DFT results

Within r2SCAN meta-GGA, monoclinic Ge4Sn2S4TeSe in Cm (-1.5% biaxial strain in (001), no Poisson relaxation) (remark: doubtful: it relaxed to a cell whose proportions differ from the given one's by over 8%) is found to have an energy relative to the unstrained structure of 3.263 meV/atom and an average in-plane normal stress (+ tensile, − compressive) of -1.471 GPa.
tetragonal CuAl3P2Se2 in P-4m2 was studied in PET-OMAD-S (machine-learned potential) (remark: without LO-TO splitting), where its maximum zone-center phonon frequency (no LO-TO splitting) equals 444 cm-1.
Within DFT (PBEsol), tetragonal HfZrN2O in I4mm (external pressure of 3 GPa) is found to have a lowest zone-center optical phonon frequency (negative if imaginary) of 154.9 cm-1, a mean κ_lat (T = 300 K) of 17.58 W/m·K and a Tr(κL)/3 at 300 K with zero isotopic mass variance of 17.67 W/m·K.
Within optB88-vdW, cubic ZrIrZnIn in F-43m (uniaxial strain ε = +2% along [110]) is found to have a cell volume per atom of 17.9 Å³ per atom.
Within r2SCAN meta-GGA, corundum-type V2O3 in R-3c is found to have a lowest zone-center optical phonon frequency (negative if imaginary) of 163.6 cm-1.
Within BLYP, Li3PS4 in P-43m is found to have a cell volume per atom of 21.0 Å³ per atom.
orthorhombic BiSbIn2O6 in Pmn21 (uniaxial strain ε = -1% along [001]) was studied in DD-RSH-CAM+SOC, where its theoretical Eg equals 3.59 eV.
trigonal SrSn2Se3 in P-3m1 (keeping the CaSn2Se3 lattice) was studied in HSE06 hybrid DFT, where its theoretical Eg^dir equals 0.595 eV.
Within r2SCAN meta-GGA, rhombohedral KHCl2 in R-3m (keeping the TlHCl2 lattice) (remark: without LO-TO splitting) is found to have a maximum zone-center phonon frequency (no LO-TO splitting) of 790 cm-1.
triclinic Sr2Al3Ga5S14 in P1 was studied in r2SCAN+rVV10 (remark: doubtful), where its hole eff. mass (directional harmonic avg.) equals 1.145 m_0.
trigonal LiAlTe2 in P3m1 was studied in WC, where its theoretical Eg^dir equals 1.178 eV.
Within SCAN+rVV10, tetragonal AlGaSe5 in I-4 is found to have an excess enthalpy over a mechanical mixture of I4/m Ga2Se5 and I4/m Al2Se5 of 1.548 meV/atom.
Within DFT-LDA, V3Ag in Cmmm is found to have a cell volume per atom of 13.5 Å³ per atom.
Within DFT (PBEsol), tetragonal Ti3IrCo2 in P4/mmm is found to have a transverse sound velocity vt of the polycrystalline aggregate of 2.531 km s⁻¹ and a θD from elastic constants of 357.9 K.
Within PET-OMat-S (machine-learned potential), Fe2Al3 in P-3m1 (remark: not the ground state; without LO-TO splitting) is found to have a maximum zone-center phonon frequency (no LO-TO splitting) of 393 cm-1.
Within r2SCAN0, monoclinic SbP5 in Cm is found to have a theoretical Eg of 1.42 eV.